First-principles data

[PBE0@PBE] ordered ZrS0.5Se1.5 [Cm], 2D slab, N = 3 layers: E_vac − E_CBM = 4.50 eV
[HSE06@PBE] brucite (H2MgO2), 2D slab, 1L: E_vac − E_CBM = 0.98 eV
[HSE06@PBE] ordered Sn0.5Si0.5O2 [Cmmm], (010) facet, d_slab = 9.6 Å: E_vac − E_CBM = 5.05 eV
[PBEsol] ordered ZnS0.6Se0.4 [R3m], (11-20) facet, d_slab = 5.8 Å: E_vac − E_CBM = 3.55 eV
[BLYP] ordered W0.5Mo0.5Se2 [Pmmn], 2D slab, 1L: E_vac − E_CBM = 3.44 eV
[LDA] ordered Mg0.25Cd0.75Te [R3m], (11-20) facet, d_slab = 9.2 Å: E_vac − E_CBM = 3.79 eV
[PBE] LiNbO3-type lithium tantalate, (11-20) facet, d_slab = 10.3 Å: E_vac − E_CBM = 3.40 eV
[PBE+D3] argutite (germania), (100) facet, d_slab = 11.1 Å: E_vac − E_CBM = 6.35 eV
[HSEsol] tungsten disulfide, 2D slab: E_vac − E_CBM = 3.84 eV
[LAK] WSSe [R3m], sheet, 1 layer (remark: doubtful): E_vac − E_CBM = 3.15 eV
[r2SCAN+D3(BJ)-ATM] tantala [Cmmm], (010) facet, d_slab = 13.0 Å: E_vac − E_CBM = 4.47 eV [experiment: Ta2O5 (phase not stated): electron affinity = 3.2 eV]
[vdW-DF-C09] YBi2SbS6 [Cm], sheet, 2 layers (remark: doubtful): E_vac − E_CBM = 4.86 eV
[PBEsol] galena (lead(II) sulfide) [Fm-3m], (001) facet, d_slab = 9.0 Å: E_vac − E_CBM = 3.56 eV [experiment: PbS (Fm-3m): electron affinity = 4.6 eV (300 K)]
[TPSS] aluminum antimonide, (110) facet, d_slab = 10.9 Å: E_vac − E_CBM = 4.36 eV [experiment: electron affinity = 3.65 eV (single crystal, (110) face, photoelectric threshold minus gap)]
[PBEsol] ordered Ga0.75Al0.25N [P3m1], (11-20) facet, d_slab = 4.8 Å: E_vac − E_CBM = 4.11 eV
[PBEsol] ordered Mg0.25Cd0.25Zn0.5O [Amm2], (010) facet, d_slab = 7.9 Å: E_vac − E_CBM = 5.54 eV